First-principles data

Calculations on LaSbTe3 [P2_1/m] with r2SCAN+rVV10 yield a formation enthalpy of -0.99 eV atom⁻¹.
Calculations on Hf2Sn4Ta2O13 [P1] with DFT-r2SCAN yield a formation enthalpy of -2.61 eV atom⁻¹.